{"compound": "orthorhombic Sn2HfO6", "space_group": "#51", "system": "(201)-oriented surface", "method": "r²SCAN", "γ_surf [J m⁻²]": 1.39}
{"compound": "cubic Al16CdNi31Hf16", "space_group": "#217", "method": "GGA-PBEsol", "shear elastic modulus [GPa]": 43, "Young's modulus E [GPa]": 119}